DFT results

crystal & space group & system & theory & remark & result \\
\hline
zincblende GaAs & - & Mn_Ga defect, q = -1, 5 unpaired spins, without phonon-carrier scattering & PBEsol (partly with r2SCAN force constants) + T-matrix and Boltzmann transport & the same calculation in r2SCAN missed its lab check on dopants that give free carriers; the defect's scattering is probably a little low; leaves out scattering by the defect's spin or reorientation & lattice thermal conductivity κ_L (300 K, 1e17 defects/cm³) 35.9 W m⁻¹ K⁻¹; lattice thermal conductivity κ_L (300 K, 1e18 defects/cm³) 35.7 W m⁻¹ K⁻¹; lattice thermal conductivity κ_l (300 K, 1e19 defects/cm³) 33.9 W m⁻¹ K⁻¹; phononic thermal conductivity at 300 K with 1 × 10²⁰ defects per cubic centimeter 25.6 W m⁻¹ K⁻¹; phonon heat conductivity for 1 × 10²¹ defects per cubic centimeter at 300 K 13.3 W m⁻¹ K⁻¹ \\
wurtzite AlN & P6₃mc & Br_N defect, q = +2, defect density 1×10²⁰ cm⁻³, without phonon-carrier scattering, orientational average & r2SCAN + T-matrix and Boltzmann transport & this method missed its lab check on dopants that give free carriers; the defect's scattering is probably a little low & lattice thermal conductivity at 300 K with defect scattering from force-constant changes only 194 W m⁻¹ K⁻¹ \\
α-Ga2O3 & R-3c & In on Ga's site, neutral, 1e20 defects/cm³, averaged over directions & PBEsol (partly with r2SCAN force constants) + T-matrix and Boltzmann transport & the same calculation in r2SCAN missed its lab check & lattice thermal conductivity at 300 K with a boundary scattering length of 20 nm 5.53 W m⁻¹ K⁻¹; lattice thermal conductivity at 300 K with a boundary scattering length of 100 nm 8.41 W m⁻¹ K⁻¹; lattice thermal conductivity at 300 K with a boundary scattering length of 1000 nm 12.2 W m⁻¹ K⁻¹ \\
C & Fd-3m & Pd on C's site, charge +2, no free-carrier scattering, 1e20 defects/cm³ & PBEsol (partly with r2SCAN force constants) + T-matrix and Boltzmann transport & the same calculation in r2SCAN missed its lab check on dopants that give free carriers; from a small supercell, whose images affect the defect strongly & lattice thermal conductivity at 300 K with a boundary scattering length of 20 nm 64.5 W m⁻¹ K⁻¹; lattice thermal conductivity at 300 K with a boundary scattering length of 100 nm 178 W m⁻¹ K⁻¹; lattice thermal conductivity at 300 K with a boundary scattering length of 1000 nm 346 W m⁻¹ K⁻¹ \\
B3 AlAs & - & Feᵢ defect, neutral charge state, spin moment 2 μ_B, defect density 1×10²⁰ cm⁻³ & PBEsol (partly with r2SCAN force constants) + T-matrix and Boltzmann transport & the same calculation in r2SCAN missed its lab check; leaves out scattering by the defect's spin or reorientation & lattice thermal conductivity at 300 K with a boundary scattering length of 20 nm 6.65 W m⁻¹ K⁻¹; lattice thermal conductivity at 300 K with a boundary scattering length of 100 nm 14.1 W m⁻¹ K⁻¹; lattice thermal conductivity at 300 K with a boundary scattering length of 1000 nm 25.9 W m⁻¹ K⁻¹ \\
4H-SiC & P63mc & Rh on C's site, 4H polytype, quasi-cubic (k) C site, charge +1, no free-carrier scattering, averaged over directions & PBEsol (partly with r2SCAN force constants) + T-matrix and Boltzmann transport & the same calculation in r2SCAN missed its lab check on dopants that give free carriers; the defect's scattering is probably a little low; from a small supercell, whose images affect the defect strongly & lattice thermal conductivity κ_L (300 K, 1e17 defects/cm³) 419 W m⁻¹ K⁻¹; lattice thermal conductivity κ_L (300 K, 1e18 defects/cm³) 384 W m⁻¹ K⁻¹; lattice thermal conductivity κ_l (300 K, 1e19 defects/cm³) 280 W m⁻¹ K⁻¹; phononic thermal conductivity at 300 K with 1 × 10²⁰ defects per cubic centimeter 124 W m⁻¹ K⁻¹ \\
sapphire (Al₂O₃) & - & C_O defect, defect charge +4, off-center C resembling an interstitial next to a vacancy, scattering by free carriers excluded, 1e20 defects per cm³, mean over crystal directions & PBEsol (partly with r2SCAN force constants) + T-matrix and Boltzmann transport & the same calculation in r2SCAN missed its lab check on dopants that give free carriers; the defect's scattering is probably a little low & lattice thermal conductivity at 300 K with defect scattering from force-constant changes only 23.6 W m⁻¹ K⁻¹ \\
ZnInGaO₄ & R3m & Be_In defect, orientationally averaged, ordered supercell, defect charge -1, Be displaced from the lattice site after relaxation, defect density 1e20 cm^-3, excluding scattering by free carriers & HSE06 (partly with r2SCAN force constants) + T-matrix and Boltzmann transport & the same calculation in r2SCAN missed its lab check on dopants that give free carriers; the real, disordered material conducts heat much less well & lattice thermal conductivity κ_L at 300 K in the mass-only approximation for defect scattering 23.5 W m⁻¹ K⁻¹ \\
cubic AlP & - & B_P defect, charge state -2, free-carrier scattering neglected, defect concentration 1 × 10²⁰ cm⁻³ & HSE06 (partly with r2SCAN force constants) + T-matrix and Boltzmann transport & the same calculation in r2SCAN missed its lab check on dopants that give free carriers; the defect's scattering is probably a little low & lattice thermal conductivity at 300 K with a boundary scattering length of 20 nm 12.4 W m⁻¹ K⁻¹; lattice thermal conductivity at 300 K with a boundary scattering length of 100 nm 28.7 W m⁻¹ K⁻¹; lattice thermal conductivity at 300 K with a boundary scattering length of 1000 nm 55.8 W m⁻¹ K⁻¹ \\
rutile SnO2 & P42/mnm & Sc on Sn's site, charge -1, no free-carrier scattering, 1e20 defects/cm³, averaged over directions & HSE06 (partly with r2SCAN force constants) + T-matrix and Boltzmann transport & the same calculation in r2SCAN missed its lab check on dopants that give free carriers; the defect's scattering is probably a little low & lattice thermal conductivity at 300 K with defect scattering from force-constant changes only 44.2 W m⁻¹ K⁻¹ \\
zincblende AlSb & - & C_Al defect, charge state +1, free-carrier scattering neglected, defect concentration 1 × 10²⁰ cm⁻³ & HSE06 (partly with r2SCAN force constants) + T-matrix and Boltzmann transport & the same calculation in r2SCAN missed its lab check on dopants that give free carriers; the defect's scattering is probably a little low & lattice thermal conductivity at 300 K with defect scattering from force-constant changes only 32.7 W m⁻¹ K⁻¹ \\
zincblende InAs & F-43m & Si_As defect, charge state -1, free-carrier scattering neglected, defect concentration 1 × 10²⁰ cm⁻³ & r2SCAN + T-matrix and Boltzmann transport & this method missed its lab check on dopants that give free carriers; the defect's scattering is probably a little low; the host's gap nearly or wholly closes in this functional & lattice thermal conductivity at 300 K with defect scattering from force-constant changes only 21.9 W m⁻¹ K⁻¹ \\
cubic BAs & F-43m & Sb_As defect, charge state q = 0 & r2SCAN + T-matrix and Boltzmann transport & this method missed its lab check & lattice thermal conductivity κ_L (300 K, 1e17 defects/cm³) 1440 W m⁻¹ K⁻¹; lattice thermal conductivity κ_L (300 K, 1e18 defects/cm³) 1300 W m⁻¹ K⁻¹; lattice thermal conductivity κ_l (300 K, 1e19 defects/cm³) 737 W m⁻¹ K⁻¹; phononic thermal conductivity at 300 K with 1 × 10²⁰ defects per cubic centimeter 224 W m⁻¹ K⁻¹; phonon heat conductivity for 1 × 10²¹ defects per cubic centimeter at 300 K 78.8 W m⁻¹ K⁻¹ \\
cubic BN & - & vacant N lattice site, charge state +1, free-carrier scattering neglected, defect concentration 1 × 10²⁰ cm⁻³ & HSE06 (partly with r2SCAN force constants) + T-matrix and Boltzmann transport & the same calculation in r2SCAN missed its lab check on dopants that give free carriers; the defect's scattering is probably a little low; from a small supercell, whose images affect the defect strongly; a lower structure may have been missed; this charge state may not be the stable one & lattice thermal conductivity at 300 K with a boundary scattering length of 20 nm 55.5 W m⁻¹ K⁻¹; lattice thermal conductivity at 300 K with a boundary scattering length of 100 nm 130 W m⁻¹ K⁻¹; lattice thermal conductivity at 300 K with a boundary scattering length of 1000 nm 248 W m⁻¹ K⁻¹ \\
baddeleyite-type HfO₂ & - & As_Hf defect, q = -1, defect density 1×10²⁰ cm⁻³, without phonon-carrier scattering, orientational average & HSE06 (partly with r2SCAN force constants) + T-matrix and Boltzmann transport & the same calculation in r2SCAN missed its lab check on dopants that give free carriers; the defect's scattering is probably a little low; the host's anharmonic force constants fit less well than usual & lattice thermal conductivity at 300 K with a boundary scattering length of 20 nm 4.91 W m⁻¹ K⁻¹; lattice thermal conductivity at 300 K with a boundary scattering length of 100 nm 7.51 W m⁻¹ K⁻¹; lattice thermal conductivity at 300 K with a boundary scattering length of 1000 nm 10.4 W m⁻¹ K⁻¹ \\
monoclinic ZrO2 & P21/c & vacancy on O's site, fourfold O site, charge +2, no free-carrier scattering, 1e20 defects/cm³, averaged over directions & HSE06 (partly with r2SCAN force constants) + T-matrix and Boltzmann transport & the same calculation in r2SCAN missed its lab check on dopants that give free carriers; the defect's scattering is probably a little low; the host's anharmonic force constants fit less well than usual; a lower structure may have been missed; this charge state may not be the stable one & lattice thermal conductivity at 300 K with a boundary scattering length of 20 nm 4.44 W m⁻¹ K⁻¹; lattice thermal conductivity at 300 K with a boundary scattering length of 100 nm 6.41 W m⁻¹ K⁻¹; lattice thermal conductivity at 300 K with a boundary scattering length of 1000 nm 8.56 W m⁻¹ K⁻¹ \\
zinc-blende GeSi & F-43m & Cu on Ge's site, ordered model, charge -1, no free-carrier scattering, 1e20 defects/cm³ & HSE06 (partly with r2SCAN force constants) + T-matrix and Boltzmann transport & the same calculation in r2SCAN missed its lab check on dopants that give free carriers; rough, as its electronic state depends on the k-points; the real, disordered material conducts heat much less well; the force constants are rough & lattice thermal conductivity κ_L at 300 K in the mass-only approximation for defect scattering 129 W m⁻¹ K⁻¹; lattice thermal conductivity at 300 K with defect scattering from force-constant changes only 29.7 W m⁻¹ K⁻¹ \\
zinc-blende InP & F-43m & Mo on In's site, charge +1, 2 unpaired electrons, no free-carrier scattering & HSE06 (partly with r2SCAN force constants) + T-matrix and Boltzmann transport & the same calculation in r2SCAN missed its lab check on dopants that give free carriers; the defect's scattering is probably a little low; leaves out scattering by the defect's spin or reorientation & lattice thermal conductivity κ_L (300 K, 1e17 defects/cm³) 71.6 W m⁻¹ K⁻¹; lattice thermal conductivity κ_L (300 K, 1e18 defects/cm³) 70.9 W m⁻¹ K⁻¹; lattice thermal conductivity κ_l (300 K, 1e19 defects/cm³) 64.6 W m⁻¹ K⁻¹; phononic thermal conductivity at 300 K with 1 × 10²⁰ defects per cubic centimeter 40.3 W m⁻¹ K⁻¹; phonon heat conductivity for 1 × 10²¹ defects per cubic centimeter at 300 K 17.8 W m⁻¹ K⁻¹ \\
c-BP & - & As_P defect, charge q = 0, n_def = 1×10²⁰ cm⁻³ & r2SCAN + T-matrix and Boltzmann transport & this method missed its lab check & lattice thermal conductivity at 300 K with a boundary scattering length of 20 nm 27.9 W m⁻¹ K⁻¹; lattice thermal conductivity at 300 K with a boundary scattering length of 100 nm 63.3 W m⁻¹ K⁻¹; lattice thermal conductivity at 300 K with a boundary scattering length of 1000 nm 114 W m⁻¹ K⁻¹ \\
diamond cubic Si & Fd-3m & Rh_Si defect, q = +1, without phonon-carrier scattering & r2SCAN + T-matrix and Boltzmann transport & this method missed its lab check on dopants that give free carriers & lattice thermal conductivity κ_L (300 K, 1e17 defects/cm³) 164 W m⁻¹ K⁻¹; lattice thermal conductivity κ_L (300 K, 1e18 defects/cm³) 159 W m⁻¹ K⁻¹; lattice thermal conductivity κ_l (300 K, 1e19 defects/cm³) 135 W m⁻¹ K⁻¹; phononic thermal conductivity at 300 K with 1 × 10²⁰ defects per cubic centimeter 76.2 W m⁻¹ K⁻¹; phonon heat conductivity for 1 × 10²¹ defects per cubic centimeter at 300 K 26.4 W m⁻¹ K⁻¹ \\
rutile GeO₂ & - & In_Ge defect, charge state -1, free-carrier scattering neglected, defect concentration 1 × 10²⁰ cm⁻³ & PBEsol (partly with r2SCAN force constants) + T-matrix and Boltzmann transport & the same calculation in r2SCAN missed its lab check on dopants that give free carriers; the defect's scattering is probably a little low & 300 K lattice thermal conductivity k_⊥c 29.1 W m⁻¹ K⁻¹; lattice thermal conductivity along the c axis at 300 K 47.9 W m⁻¹ K⁻¹ \\
zinc-blende GaP & F-43m & Ge on P's site, charge -1, no free-carrier scattering, 1e20 defects/cm³ & PBEsol (partly with r2SCAN force constants) + T-matrix and Boltzmann transport & the same calculation in r2SCAN missed its lab check on dopants that give free carriers; the defect's scattering is probably a little low & lattice thermal conductivity at 300 K with defect scattering from force-constant changes only 77.5 W m⁻¹ K⁻¹ \\
wurtzite ZnO & P63mc & Fe on Zn's site, charge +1, 5 unpaired electrons, no free-carrier scattering, 1e20 defects/cm³, averaged over directions & r2SCAN + T-matrix and Boltzmann transport & this method missed its lab check on dopants that give free carriers; the defect's scattering is probably a little low; leaves out scattering by the defect's spin or reorientation & lattice thermal conductivity at 300 K with defect scattering from force-constant changes only 45.0 W m⁻¹ K⁻¹ \\
rocksalt MgO & - & - & PBEsol (partly with r2SCAN force constants) + Boltzmann transport (3- and 4-phonon and isotope scattering) & not checked against measurements & lattice thermal conductivity at 300 K with a boundary scattering length of 20 nm 20.0 W m⁻¹ K⁻¹; lattice thermal conductivity at 300 K with a boundary scattering length of 100 nm 33.5 W m⁻¹ K⁻¹; lattice thermal conductivity at 300 K with a boundary scattering length of 1000 nm 45.4 W m⁻¹ K⁻¹ \\